{"formula": "trigonal Al3CuY2", "sg": "P3m1, #156", "case": "(11-20) surface, 4.4 Å film", "xc": "r2SCAN meta-GGA", "work function Φ [eV]": 3.52}
{"formula": "trigonal Ir2CaO6", "sg": "P-31m, #162", "case": "(11-20) surface, 5.2 Å film", "xc": "r2SCAN meta-GGA", "work function Φ [eV]": 5.81}
{"formula": "SnGe8C", "sg": "R3m", "case": "(11-20) surface, 3.9 Å film", "xc": "SOGGA", "work function Φ [eV]": 4.36}
{"formula": "tetragonal MnPdLaGe2", "sg": "I-4m2, #119", "case": "(100) surface, 8.5 Å film", "xc": "DFT (PBEsol)", "work function Φ [eV]": 3.87}
{"formula": "tetragonal Rh4Ir5", "sg": "I4/mmm, #139", "case": "(001) surface, 5.7 Å film", "xc": "r2SCAN+SOC", "work function Φ [eV]": 5.21}
{"formula": "orthorhombic IrBa2O3", "sg": "Immm, #71", "case": "(001) surface, 13.3 Å film", "xc": "HSE06 hybrid DFT", "work function Φ [eV]": 1.74}
{"formula": "monoclinic CuAgCo", "sg": "C2/m, #12", "case": "(110) surface, 10.1 Å film", "xc": "HSEsol", "work function Φ [eV]": 3.95}
{"formula": "ScY4Sb5", "case": "thin (100)-oriented layer, about 14 Å thick ({310} on the underlying cubic axes), with La for the outermost Y", "xc": "r2SCAN meta-GGA", "work function Φ [eV]": 3.56}
{"formula": "tetragonal AlPt2Mn", "sg": "P4/mmm, #123", "case": "(110) surface, 12.1 Å film", "xc": "DFT-LDA", "remark": "not the ground state", "work function Φ [eV]": 4.78}
{"formula": "orthorhombic Pd2SrSb", "sg": "Pnma, #62", "case": "(100) surface, 3.9 Å film", "xc": "HISS+SOC", "work function Φ [eV]": 3.36}
{"formula": "Pd3Ni", "case": "(0001) film, about 9 Å thick", "xc": "SOGGA", "work function Φ [eV]": 5.20}
{"formula": "Au2Ni", "case": "thin (001)-oriented layer, about 13 Å thick, with Ag for the outermost Au", "xc": "BEEF-vdW", "work function Φ [eV]": 4.35}
{"formula": "LaGaAl3", "sg": "I4mm", "case": "(100) surface, 8.5 Å film", "xc": "DFT-LDA", "work function Φ [eV]": 3.98}
{"formula": "monoclinic TaZrC2", "sg": "C2/m, #12", "case": "(010) surface, 4.8 Å film", "xc": "DFT (PBEsol)", "work function Φ [eV]": 3.77}
{"formula": "trigonal Ag3MgCa2", "sg": "P-3m1, #164", "case": "(10-10) surface, 8.7 Å film", "xc": "vdW-DF2", "work function Φ [eV]": 2.85}
{"formula": "trigonal Ni2SnSe3", "sg": "P-3m1, #164", "case": "(0001) surface, 15.2 Å film", "xc": "WC", "work function Φ [eV]": 4.60}
{"formula": "InAlTe3", "sg": "R3m", "case": "sheet, 2 layers", "xc": "optB88-vdW", "remark": "doubtful", "work function Φ [eV]": 5.37}
{"formula": "tetragonal Al2InNi3", "sg": "P4/mmm, #123", "case": "(101) surface, 11.1 Å film", "xc": "r2SCAN meta-GGA", "work function Φ [eV]": 4.22}
{"formula": "orthorhombic Ru2GdB2", "sg": "Fddd, #70", "case": "(010) surface, 8.9 Å film", "xc": "HSEsol", "work function Φ [eV]": 4.12}
{"formula": "W3Nb4", "case": "thin (0001)-oriented layer, about 13 Å thick ({111} on the underlying cubic axes)", "xc": "DFT (PBEsol)", "work function Φ [eV]": 4.25}
{"formula": "tetragonal Co4RuZr5", "sg": "P4/mmm, #123", "case": "(110) surface, 4.5 Å film", "xc": "HSE06 hybrid DFT", "remark": "doubtful", "work function Φ [eV]": 3.92}
{"formula": "Sr3Al2SnGe", "sg": "Imm2", "case": "(100) surface, 6.5 Å film", "xc": "HSE06 hybrid DFT", "work function Φ [eV]": 3.15}
{"formula": "CuInGa3", "sg": "P21/m", "case": "(010) surface, 5.8 Å film", "xc": "r2SCAN meta-GGA", "work function Φ [eV]": 4.49}
{"formula": "SnMgP", "case": "thin (100)-oriented layer, about 9 Å thick (on the ordered crystal's own axes), with Cd for the outermost Mg", "xc": "r2SCAN meta-GGA", "work function Φ [eV]": 4.00}